crystal  space group  case  functional  remark  E_surf [J/m^2]
trigonal intermetallic V₂Ru (0001)  #164  13.3 Å slab  HSE06 hybrid DFT  doubtful: it includes the strain energy of another functional's geometry  3.0
monoclinic Cd₃SSeTe (010)  #9  11.3 Å slab  HSE06 hybrid DFT  -  0.3
monoclinic Hf₄NiGe₄ (hafnium nickel germanide)  #12  (110) surface plane, 10.4 Å slab  HSE06 hybrid DFT  doubtful: it includes the strain energy of another functional's geometry  2.2
orthorhombic intermetallic MoRh₂ (001)  #62  16.4 Å slab  PET-OMat-S (machine-learned potential)  -  2.7